NaTiHfTe₄ in Cm, cell parameters taken from NaCrHfTe₄
functional: r2SCAN meta-GGA
mean distance to the nearest neighbour: 2.894 Å
mean distance from the Ti site to its 6 nearest neighbours: 2.850 Å

CsGaTe₂ in Ama2, +2.25% shear deformation between [100] and [001]
functional: HSE06 hybrid DFT
mean distance to the nearest neighbour: 2.946 Å
shortest distance from Ga to its first shell of neighbours: 2.624 Å
longest distance from Ga to its first shell of neighbours: 2.646 Å

InGaAlTe3 in Cm, +2.4% biaxial strain in the (001) plane, other dimensions held
functional: HSE06+D3
mean distance to the nearest neighbour: 2.636 Å
shortest distance from Te to its first shell of neighbours: 2.638 Å
longest distance from Te to its first shell of neighbours: 2.864 Å

K2BaTa2O7 in I4/mmm, on the lattice of K2SrTa2O7
functional: HSE06 hybrid DFT
mean distance to the nearest neighbour: 2.138 Å
mean distance from the Ba site to its 12 nearest neighbours: 2.817 Å